DFT results

an extra Sb atom in hydrogenated amorphous silicon carbonitride (SiCN:H) with 39% H (charge -1, Fermi level at mid-gap, mean over cells' lowest sites) was studied in PBEsol on r2SCAN geometries (remark: not checked against measurements; the glass is a bond-switching model), where its formation energy in the Sb-rich limit (bulk Sb reference) equals 1.59 eV and its solution energy relative to a free antimony atom equals -1.51 eV. Within rev-vdW-DF2, Si-terminated PtSi(011) with one Pt atom 1.0 Å below the surface replaced by C (axes b < a < c, C relaxes off the site) (remark: this method missed its lab check on pure metals) is found to have an E$_{sub}$ (C from CH$_{4}$(g) − 2 H$_{2}$(g), Pt to Pt(s)) of 3.91 eV and a segregation energy relative to the equivalent site 4.0 Å below the surface (negative if this site is favored) of 0.07 eV.